- orthorhombic Ta4Ga2N(111) surface [Pbam, #55]: DFT-r2SCAN surface energy 2.3 J/m²
- La2Be2GeO7 [P-421m], (100) surface: DFT-r2SCAN surface energy 1.2 J/m²
- hexagonal MnCu4In(10-11) surface [P63mc, #186]: DFT-r2SCAN surface energy 1.5 J/m²
- orthorhombic AuGa(110) surface [Pnma, #62]: RPBE surface energy 0.5 J/m²
- tetragonal ErAgSn2(100) surface [P4/mmm, #123]: r2SCAN+rVV10 surface energy 1.0 J/m²
- NbMnSi [P-62m], (11-20) surface: DFT-r2SCAN surface energy 2.5 J/m²
- monoclinic Pt3Si4(112) surface [C2/m, #12]: DFT-r2SCAN (remark: perhaps lowered by a distortion) surface energy 1.1 J/m²
- monoclinic MoAl4(021) surface [Cm, #8]: DFT-r2SCAN surface energy 1.5 J/m²
- Ti2NbC [C2/m], (001) surface: DFT-r2SCAN surface energy 2.2 J/m²
- CoNi3Ge8 [Pm-3m], (110) surface, no spin: RPBE surface energy 0.7 J/m²
- cubic Nb6GaSn(221) surface [Pm-3, #200]: DFT-r2SCAN surface energy 2.0 J/m²
- olivine-type LiScSiO4(010) surface: r2SCAN+rVV10 (remark: may be polar) surface energy 1.7 J/m²
- orthorhombic Sc5Sb4Te(105) surface [Immm, #71]: r2SCAN+rVV10 surface energy 0.7 J/m²
- Zr2CoCuGe2 [P3m1], (10-13) surface, no spin: r2SCAN+rVV10 surface energy 2.2 J/m²
- Mn3Ru13 [Amm2], (122) surface: DFT-r2SCAN surface energy 2.6 J/m²
- AuSi29N40 [P1], (010) surface: DFT-r2SCAN (remark: may be polar) surface energy 2.2 J/m²